Simulation summary

## iridium (Fm-3m), P bound to a monovacancy, P coordinated by 12 Ir
r2SCAN results
Bader charge on P: 0.18 e
P Bader volume: 12.1 Å3

## Ti dopant on the Hf site at the 180° (100) domain wall in orthorhombic Pca2_1 Hf0.5Zr0.5O2, with the tetragonal pattern reversed and the polar layers in register, cations ordered in planes that alternate along c, charge 0, defect at (0, 0, 0) of the non-polar parent's cell, one defect per 51 Å² of wall, wall moving with oxygen crossing the cation plane
LDA on r²SCAN+rVV10 geometries results
remark: not checked against measurements; the wall slides freely from some places
overall energy barrier for the domain wall to pass the defect, easier direction: 0.252 eV
Ea for domain-wall motion past the defect (overall, hard direction): 0.254 eV